rhombohedral BiIn2Te (R-3m) / r²SCAN+rVV10 / average Bader volume per In atom 23.8 Å³ / average Bader volume per Bi atom 34.8 Å³ / average Bader volume per Te atom 36.7 Å³